We ran r2SCAN+rVV10 on In4(P2S6)3 [P21/c] and found that its total magnetic moment per atom is 0.0 μB/atom.
We ran r2SCAN+rVV10 on MgSc2S4 [Fd-3m] (temperature: 300) and found that its lattice thermal conductivity κ_L in the c direction at 300 K from the phonon BTE with the r2SCAN functional is 10.44 W m-1 K-1.
We ran HSE on Cd3Mg2Se5 [I-4m2, No. 119] and found that its theoretical smallest direct gap is 2.25 eV.
When PbZrO4 [P2/c] is calculated with GGA-PBEsol, the volume per atom is 13 Å3/atom.